Simulation summary

With r²SCAN, we obtain for tetragonal Ba2Y2O5 [P4/mmm] a shortest Y–O distance of 2.11 Å and a shortest Ba–O distance of 2.81 Å.

Calculations on yellow-phase caesium lead triiodide with r2SCAN+rVV10 yield a shortest Pb–I distance of 3.08 Å and a shortest Cs–I distance of 3.87 Å.

Calculations on NaCaAlF6 [P21/c] with r²SCAN yield a shortest Al–F distance of 1.76 Å, a shortest Na–F distance of 2.18 Å and a shortest Ca–F distance of 2.19 Å.

Calculations on orthorhombic Cr2CoIr5 [Amm2] with r²SCAN yield a shortest Co–Ir distance of 2.63 Å, a shortest Cr–Ir distance of 2.63 Å and a nearest-neighbour spacing d(Ir–Ir) of 2.64 Å.

Calculations on hexagonal LaZnSn [P-6m2] with r²SCAN yield a shortest Zn–Sn distance of 2.62 Å, a shortest La–Zn distance of 3.16 Å and a shortest La–Sn distance of 3.34 Å.

With r2SCAN+U, we obtain for tetragonal Na6CuF8 [I4/mmm] a shortest Cu–F distance of 1.91 Å and a shortest Na–F distance of 2.27 Å.

Calculations on triclinic C9H14N4NiS4 [P-1] with r2SCAN+rVV10 yield a shortest C–H distance of 1.09 Å, a shortest C–N distance of 1.29 Å, a shortest C–S distance of 1.72 Å and a shortest Ni–N distance of 1.88 Å.

With r2SCAN+rVV10, we obtain for trigonal magnesium aluminium hydride [P-3m1] a shortest Al–H distance of 1.60 Å and a shortest Mg–H distance of 1.88 Å.

Calculations on rhombohedral AuAlO2 [R-3m] with r²SCAN yield a shortest Al–O distance of 1.92 Å and a shortest Au–O distance of 2.11 Å.

With r2SCAN+rVV10, we obtain for trigonal InPu2Cl6 [P-31m] a shortest Pu–Cl distance of 2.79 Å and a shortest In–Cl distance of 3.14 Å.

With r2SCAN+rVV10, we obtain for monoclinic Rb2PbBi2 [C2/m] a nearest-neighbour spacing d(Bi–Bi) of 3.07 Å, a shortest Pb–Bi distance of 3.11 Å, a shortest Rb–Bi distance of 3.67 Å and a shortest Rb–Pb distance of 3.79 Å.

With r²SCAN, we obtain for orthorhombic Mg3ZnSn3 [Cmmm] a shortest Zn–Sn distance of 2.85 Å, a shortest Mg–Zn distance of 2.93 Å and a nearest-neighbour spacing d(Sn–Sn) of 3.10 Å.

With r²SCAN, we obtain for monoclinic Zr3PdGa3 [C2/m] a nearest-neighbour spacing d(Ga–Ga) of 2.45 Å, a shortest Pd–Ga distance of 2.45 Å and a shortest Zr–Ga distance of 2.80 Å.

With r²SCAN, we obtain for orthorhombic Ta2Ni3Ru3 [Pmmm] a nearest-neighbour spacing d(Ni–Ni) of 2.61 Å, a shortest Ta–Ru distance of 2.62 Å and a shortest Ni–Ru distance of 2.63 Å.

With r2SCAN+rVV10, we obtain for triclinic C15H8Br2N2 [P-1] a shortest C–H distance of 1.08 Å, a shortest C–N distance of 1.16 Å, a nearest-neighbour spacing d(C–C) of 1.38 Å and a shortest C–Br distance of 1.89 Å.

With r²SCAN, we obtain for Zr3AlCN [P-3m1] a shortest Zr–C distance of 2.25 Å, a shortest Zr–N distance of 2.29 Å and a shortest Zr–Al distance of 2.98 Å.